4H-silicon carbide, Ir interstitial defect (Ir_i), most stable configuration of each charge state
functional: DD-r2SCAN
remark: not checked against measurements
relaxation volume for q = +1, EF at the VBM: 20.9 Å3
relaxation volume ΔV_rel of the +1 charge state, Fermi energy at the conduction band edge: 21.4 Å3
dE_f/dε_∥ ((001) biaxial strain, tension positive, charge state +1, EF = E_VBM): -569 meV/%
strain sensitivity of the defect formation energy under [100] uniaxial tensile stress, signed minimum over orientations (q = +1, Fermi level at VBM): -238 meV/%
max. dE_f/dε over orientations (uniaxial stress ∥ [100], tensile ε > 0, q = +1, EF = E_VBM): -221 meV/%

amorphous phase of In-Ga-Zn-O with 5:1:3 cation stoichiometry, Zn atom (bonded to 6 O; 2.58 Å from the defect) at interstitial H (charge +1; as a hydroxyl; nearest metals In at 2.6 Å, Zn at 2.6 Å, In at 2.6 Å, In at 2.6 Å and In at 2.7 Å)
functional: LAK on r2SCAN geometries
remark: such values missed their lab check; a learned potential made the glass
⁶⁷Zn quadrupolar coupling constant C_Q: 10.3 MHz

Ru(C2H5)Cp(CO)2 adsorbed on Ru(0001) precovered with 5.0 C2H5 per nm², slab area 1.59 × 10⁻¹⁴ cm² per cell
functional: RPBE//rev-vdW-DF2
remark: the same calculation in rev-vdW-DF2 missed its lab check on clean surfaces; the layer rearranges into a higher form than its reference, and a lower one may exist; the search may have missed a lower arrangement of the layer; it binds differently on the clean surface
adsorption energy penalty vs. the clean surface (positive = weaker binding): 3.04 eV

amorphous InGaZnO4 of low density (5.53 g/cm³), Ga atom (neighbours O at 1.83, 1.87 and 1.95 Å; nearest metal Ga at 2.76 Å; 1.83 Å from the defect) with the most spin in its sphere at an O vacancy (charge +1; the missing O was bonded to 3 In and 1 Ga; nearest metals Ga at 1.8 Å, In at 2.3 Å, In at 2.5 Å, In at 2.7 Å and Ga at 3.3 Å)
functional: r²SCAN
remark: not checked against measurements; a learned potential made the glass; this method's Ga and In couplings were 30 to 70% too small in two measured radicals; the isotropic part lacks core polarization; this form is never the stable one in HSE06
a_iso for ⁶⁹Ga: 2850 MHz
smallest-magnitude principal component of the ⁶⁹Ga HFC tensor: 2772 MHz
intermediate-magnitude principal component of the gallium-69 hyperfine interaction: 2775 MHz
⁶⁹Ga HFC tensor principal value of greatest magnitude: 3002 MHz

breaking of the Ge-O bond in a cluster model of GeO2, GeF3-OGe(OH)3, by HF with H3O⁺ participation in the aqueous phase, 1 M pre-complexed etchant, +3 explicit H2O, associative route
functional: PBE0-D3(BJ)/SMD//B3LYP-D4
remark: this method missed its lab check
relative Gibbs energy of the pre-reactive complex (25 °C, separated reactants as zero): 26.9 kJ mol⁻¹
ΔG for forming the first intermediate, an adduct, from the separate reactants at 25 °C: -2.9 kJ mol⁻¹
ΔG_TS2 (Ge-F bond forming + H transfer, T = 25 °C, relative to the free reactants): 23.0 kJ mol⁻¹
G_rel of intermediate 2 (adduct, 25 °C, reference: reactants at infinite separation): -26.1 kJ mol⁻¹
G_rel of the 3rd intermediate (adduct, T = 25 °C, zero at isolated reactants): -22.7 kJ mol⁻¹
free energy of the fourth transition state (Ge–O bond breaking with hydrogen transfer) with respect to the isolated reactants at 25 °C: 10.7 kJ mol⁻¹

pseudomorphic Ir on Rh(110)
functional: RPBE
remark: the same calculation in r2SCAN+rVV10 missed its lab check on wetting
ΔEf (ML 1) per atom vs. unstrained bulk metal, negative for wetting: 0.31 eV
energy change per atom on transferring metal from its unstrained bulk to monolayer 2: -0.10 eV
energy change per atom on transferring metal from its unstrained bulk to monolayer 3: 0.07 eV
Δγ for the first monolayer, bulk-metal reference: 0.47 J m-2
Eb per atom at 1 ML vs. free atoms (positive = bound): 6.22 eV
energy cost per atom of placing the first monolayer in the second layer, with the substrate's top layer above it: -0.38 eV

SiCl4 adsorbed on C54-TiSi2(111) with Si termination
functional: r2SCAN+rVV10//rev-vdW-DF2
remark: the same calculation in rev-vdW-DF2 missed its lab check on binding energies
Gibbs adsorption energy within the harmonic approximation at 200 °C and 10 Pa: 0.79 eV
Gibbs adsorption energy within the harmonic approximation at 300 °C and 10 Pa: 1.02 eV
Gibbs adsorption energy within the harmonic approximation at 400 °C and 10 Pa: 1.24 eV

SiO2 (amorphous), reaction Si-O + HBr → Si-Br + H-O of one molecule with one Si-O bond, scission of one 1.62 Å bond chosen for its low-energy product, with 4 O around the attacked silicon and 2 Si subtending 143° at the leaving oxygen
functional: r2SCAN+rVV10
remark: this method missed its lab check on reaction energies; a learned potential made the glass
reaction free energy (25 °C, 1 bar of each gas): 0.26 eV
reaction free energy (400 °C, 1 bar of each gas): 0.82 eV
reaction free energy (900 °C, 1 bar of each gas): 1.53 eV

Mg substituting for one Ni atom at a depth of 2.1 Å in Al/Ni-terminated NiAl(110)
functional: r2SCAN+rVV10 on rescaled rev-vdW-DF2 geometries
remark: the same calculation in rev-vdW-DF2 missed its lab check on pure metals
Mg-on-Ni substitutional formation energy E_form with chemical potentials from the elemental solids (Ni ferromagnetic): 1.87 eV
segregation energy ΔE_seg referenced to a like site 4.2 Å beneath the surface (negative values favour this site): -0.31 eV

silicon (Si), substitutional Pd dopant (Pd_Si), total spin moment of 0 μB in the +2 charge state and 1 μB in the +1 charge state
functional: HISS
remark: such values missed their lab check
vertical emission energy for recombination of a conduction band electron with the defect in charge state +2: 1.16 eV
vertical optical ionization energy, hole to the valence band, initial charge state +2: 0.26 eV

wurtzite cadmium selenide in No. 186, C incorporated on the Se sublattice (C_Se), at the chemical-potential limit giving the lowest formation energy, Δμ(C) = 0 eV, Δμ(Se) = -1.45 eV (elemental references)
functional: r2SCAN+rVV10 with HSE06 band edges
remark: not checked against measurements
defect formation energy E^f for a mid-gap Fermi level: 4.92 eV

amorphous phase of In-Ga-Zn-O with 5:1:6 cation stoichiometry, O atom (of a hydroxyl; neighbours Zn at 2.10 Å (which has 4 O), In at 2.28 Å (5 O), In at 2.36 Å (6 O); H at 0.998 Å; 1.0 Å from the defect) at interstitial H (charge +1; as a hydroxyl; nearest metals Zn at 2.5 Å, In at 2.6 Å, In at 2.7 Å, In at 3.1 Å and Ga at 3.2 Å)
functional: r2SCAN with a full core hole
remark: such values missed their lab check; a learned potential made the glass
O K-edge absorption onset shift relative to the same atom without the defect: 1.78 eV
defect-induced shift of the same atom's O K-edge absorption centroid: 0.71 eV

tetragonal vanadium trialuminide (Al3V) in No. 139, vacant Al site (Va_Al), D0_22 structure
functional: GGA-PBEsol
remark: the same calculation in r2SCAN missed its lab check on diffusion in compounds
in-plane migration energy Em (⊥ c): 0.66 eV
activation energy for diffusion in the basal plane (formation + migration), stoichiometric crystal at 300 °C: 2.49 eV
basal-plane migration barrier relative to the lowest metastable state on the path: 0.46 eV
migration energy Em (∥ c): 1.10 eV
Ea of diffusion along [001], formation energy included, stoichiometric material at 300 °C: 2.93 eV

CF3C(O)CC(CF)O* → CF2C(O)CC(CF)O* + F* on Cu(111)
functional: optB88-vdW//rev-vdW-DF2
remark: the same calculation in rev-vdW-DF2 missed its lab check
activation energy from the adsorbed reactant: 0.75 eV

MoO(CH2CHCHCH2)* dissociation into MoO* and CH2CHCHCH2* on Mo(110)
functional: harmonic transition-state theory on rev-vdW-DF2
remark: this method missed its lab check on barriers; close to its periodic image, so may depend on the cell's size
log10(kf/s⁻¹) at 200 °C: 2.9
log10(kf/s⁻¹) at 300 °C: 4.8
log10(kf/s⁻¹) at 400 °C: 6.1

cubic gallium arsenide (GaAs) in No. 216, C_Ga at the perfect screw dislocation, Burgers vector 1/2⟨110⟩, line along ⟨110⟩, core structure: glide set, reconstructed with a double period, one defect per 16.0 Å of line
functional: r²SCAN
distance between carbon and its closest atom in the bulk, charge +1: 2.11 Å
Löwdin charge of C in the bulk, charge state +1: -0.46 e

Si-alloyed polar Pca2₁ HfO2 with Si on 6.25% of cation sites, biaxially strained (+1%) (111) film, single Hf30Si2O64 SQS, coherent polarization reversal, O-crossing path through Pbcm (cation planes traversed)
functional: r²SCAN
remark: not checked against measurements
polarization switching barrier: 216.9 meV per formula unit
energy offset of the reversed-polarization state from the starting state, without dopant migration: 3.2 meV per formula unit
ferroelectric polarization Ps along c, half of the total reversal 2P_s: 86.3 μC/cm²

wurtzite AlN doped with Be on 12.5% of cation sites and charge-compensated by vacancies on 4.17% of the N sites, fully relaxed, single Al42Be6N46 SQS, single domain
functional: r²SCAN
remark: the same calculation in r2SCAN+rVV10 missed its lab check
piezo coefficient d33: 5.3 pm/V
piezo coefficient d31: -2.2 pm/V
piezo coefficient d15: -2.3 pm/V
effective thin-film piezoelectric constant d33,f, clamped in plane, along c: 4.03 pm/V

Cu2O(100) with bridging OH at an areal density of 5.6/nm², standing in for copper's native oxide, bis(cyclopentadienyl)cobalt adsorbed, 1.43 nm² of surface per supercell
functional: rev-vdW-DF2//r2SCAN+rVV10
remark: not checked against measurements
energy change on adsorption of the intact molecule (negative if bound): -0.61 eV

LaF3(0001), ligand transfer F* + Sn(acac)2 → acac* + SnF(acac), which hands acac to a top La atom (originally bonded to 9 F), 1.33 nm² cell
functional: r2SCAN+rVV10
remark: the saddle covers only a later part of the step
net Bader charge on the reacting F atom at the saddle point: -0.79 e
net Bader charge on the reacting Sn atom at the saddle point: 1.52 e

slab model of the orthorhombic Pca21 ZrO2 (101) surface (free-standing, 8 cation layers), polar along c, each face carrying 2 H2O per 37 Å² surface cell
functional: r2SCAN on r2SCAN+rVV10 geometries
remark: not checked against measurements
energy of the parent bulk crystal relative to the bulk monoclinic (P21/c) phase: 50.0 meV per cation

beta-silicon nitride in No. 176, Ag incorporated on the Si sublattice (Ag_Si), total spin moment of 1 μB in the -2 charge state and 0 μB in the -3 charge state
functional: DD-r2SCAN
mass-weighted displacement ΔQ between charge states -2 and -3: 1.56 amu^½ Å
maximum atomic displacement between charge states -2 and -3: 0.13 Å

short-circuited W(110)/Hf0.5Zr0.5O2(001)/W(110) capacitor with a polar Pca2_1 film, 8 cation planes thick, ordered alloy, bcc W strained to fit the film, abrupt single-domain model, polarization counted from cubic fluorite, with 1/2 O removed and 1/2 N added for each outermost cation at its top interface, polarized away from the top interface
functional: RPBE on r2SCAN+rVV10 geometries
remark: not checked against measurements; includes any change in the interface's reconstruction
energy change from the stoichiometric interface (relative to O2 and N2 at 0 K, uncorrected): 1.86 eV per O replaced

ZrO2:Si (18.8 cat%) in the monoclinic P21/c phase, fully relaxed, single Zr26Si6O64 SQS
functional: r2SCAN+rVV10
remark: the monoclinic phase is strongly distorted; a more distorted form of the stress-free monoclinic phase is lower
monoclinic β angle: 97.7 degrees
volume per cation: 33.72 Å3